DFT results

Task: estimate the r²SCAN result for Ir (Fm-3m, no. 225) (shear plane (001), shear direction [100], remaining stresses zero).
Answer: lowest phonon frequency at 7% shear strain (small-supercell wavevectors, translational modes excluded, negative if imaginary) 2.35 THz and lowest phonon frequency at 10.5% shear strain (small-supercell wavevectors, translational modes excluded, negative if imaginary) 1.19 THz